Calculated properties

otherwise chlorine-terminated Si(001)-2×1 surface, reaction SiCl4(g) → SiCl3* + Cl* (dissociative adsorption) at the two atoms of one dimer (bare Si and bare Si), 2.36 nm² cell by RPBE//r2SCAN+rVV10 (remark: not checked against measurements) => energy of adsorption of the unreacted species (exothermic taken as negative) 0.40 eV, reaction energy relative to the separated reactants -0.62 eV